DFT results

LDA gives Zr2Ni3 (Cmce) a density of electronic states g(E) within roughly 0.4 eV on either side of the Fermi level of 1.029 states/eV per atom.